With rev-vdW-DF2, we obtain for the reaction AlH(CH3)2* → Al(CH3)2* + H* on Al/Ni-terminated NiAl(110) precovered with 3.2 PF3 per nm² (0.94 nm² cell) an Al-H bond length in the transition state (breaking bond) of 2.19 Å, an absolute value of the transition-state imaginary frequency, frozen slab of 196 cm^-1, a q_Bader(ads) at the TS of 0.27 e and a ZPVE correction to the forward barrier height of -0.06 eV.
Calculations on AlHCl_ads → AlCl_ads + H_ads on aluminum-terminated Ni2Al3(10-11) with rev-vdW-DF2 yield an Al-H bond length in the transition state (breaking bond) of 3.00 Å, an absolute value of the transition-state imaginary frequency, frozen slab of 288 cm^-1 and a ZPVE correction to the forward barrier height of -0.05 eV.
With rev-vdW-DF2, we obtain for the splitting of surface-bound AlH(CH3)2 into surface-bound Al(CH3)2 and H on the Al/Co-terminated (110) face of CoAl already carrying 6.6 CH3 adsorbates per square nanometer (lateral cell area: 0.91 nm²) an Al-H bond length in the transition state (breaking bond) of 2.29 Å, an absolute value of the transition-state imaginary frequency, frozen slab of 399 cm^-1, a q_Bader(ads) at the TS of 0.11 e and a ZPVE correction to the forward barrier height of -0.02 eV.
With rev-vdW-DF2, we obtain for the reaction AlH3(N(CH3)3)* → AlH2(N(CH3)3)* + H* on Al/Cu-terminated η2-CuAl(001) (axes b < c < a) an Al-H bond length in the transition state (breaking bond) of 2.69 Å, an absolute value of the transition-state imaginary frequency, frozen slab of 377 cm^-1 and a ZPVE correction to the forward barrier height of -0.07 eV.
With rev-vdW-DF2, we obtain for AlH3Cl(a) → AlH2Cl(a) + H(a) on RuAl(110)-Al/Ru an Al-H bond length in the transition state (breaking bond) of 2.46 Å, an absolute value of the transition-state imaginary frequency, frozen slab of 305 cm^-1 and a q_Bader(ads) at the TS of -0.07 e.